Calculated properties

1. barium palladium silicide BaPdSi (P2_13): DFT (PBEsol) shear modulus G 26 GPa, Young's modulus (Y) 69 GPa
2. CsNbSBr4 (C2): r2SCAN, of the electrons alone, at long wavelengths index of refraction 1.923, birefringence 0.024
3. (010) BeAl2SiN4 surface (Pc): r2SCAN meta-GGA ionization potential (IP) 5.75 eV
4. BeZnSi2As4 (I-4): r2SCAN meta-GGA lattice thermal conductivity along the most conductive direction at 300 K (BTE, r2SCAN) 40.61 W m-1 K-1
5. hafnium tantalum carbide HfTa3C2 (P3m1): r2SCAN meta-GGA current spin polarisation (positive for majority spin) 0.00 %, minimum plasma frequency over all directions 3.46 eV, free-carrier plasma frequency along the direction where it is highest 3.46 eV, bulk resistivity times mean free path, ρ0λ 15.0 10⁻¹⁶ Ω m², ρλ figure of merit along the optimum axis 14.5 10⁻¹⁶ Ω m², (ρλ)_max (worst axis) 15.3 10⁻¹⁶ Ω m²
6. (121) Cu2GaBSe4 surface (I-4): r2SCAN+rVV10 (remark: may be polar) surface formation energy 0.72 J/m2
7. chalcopyrite ZnGeP2 (I-42d), (116) surface: r2SCAN meta-GGA surface formation energy 0.97 J/m2
8. calcium yttrium oxide CaY2O4 (Fd-3m), (211)-oriented surface: r2SCAN meta-GGA (remark: may be polar) surface formation energy 1.49 J/m2